First-principles data

Q: What does r2SCAN+rVV10 give for Nd5AgTe4 (Immm)?
A: The density is 7.11 g/cm³, the energy above competing phases is 25 meV/atom and the states at Fermi level is 0.49 per eV per atom.

Task: estimate the HSE06+D3 result for tetragonal CuHgSe2 (I-42d, no. 122).
Answer: density 7.53 g/cm³ and energy above competing phases 102 meV/atom